Computed values

[r²SCAN] orthorhombic La2 Ru3 Si5 [Ibam, orthorhombic]: ⟨q_Bader⟩(La) = 1.50 e, ⟨q_Bader⟩(Ru) = -0.94 e, ⟨q_Bader⟩(Si) = -0.04 e
[r²SCAN] orthorhombic Ni3 Sc2 Si5 [Ibam, orthorhombic]: ⟨q_Bader⟩(Sc) = 1.59 e, ⟨q_Bader⟩(Ni) = -1.00 e, ⟨q_Bader⟩(Si) = -0.03 e
[r²SCAN] monoclinic Ca4 Ge1 Rh1 [C2/c, monoclinic]: ⟨q_Bader⟩(Ca) = 1.22 e, ⟨q_Bader⟩(Rh) = -2.29 e, ⟨q_Bader⟩(Ge) = -2.60 e
[r²SCAN] tetragonal Pd8 Sc1 [I4/mmm, tetragonal]: ⟨q_Bader⟩(Sc) = 1.67 e, ⟨q_Bader⟩(Pd) = -0.21 e
[r²SCAN+U] monoclinic Cl6 Na1 Rb2 U1 [P21/c, monoclinic]: ⟨q_Bader⟩(Rb) = 0.88 e, ⟨q_Bader⟩(Na) = 0.89 e, ⟨q_Bader⟩(U) = 2.12 e, ⟨q_Bader⟩(Cl) = -0.80 e
[r²SCAN] Ag2PdCr2S6 [C2/m]: ⟨q_Bader⟩(Ag) = 0.41 e, ⟨q_Bader⟩(Pd) = 0.61 e, ⟨q_Bader⟩(Cr) = 1.41 e, ⟨q_Bader⟩(S) = -0.71 e
[r²SCAN] BaMgAu4In2 [R-3m]: ⟨q_Bader⟩(Ba) = 1.34 e, ⟨q_Bader⟩(Mg) = 1.63 e, ⟨q_Bader⟩(Au) = -1.02 e, ⟨q_Bader⟩(In) = 0.56 e
[r²SCAN] Pd4AuIn [C2/m]: ⟨q_Bader⟩(Pd) = -0.15 e, ⟨q_Bader⟩(Au) = -0.27 e, ⟨q_Bader⟩(In) = 0.89 e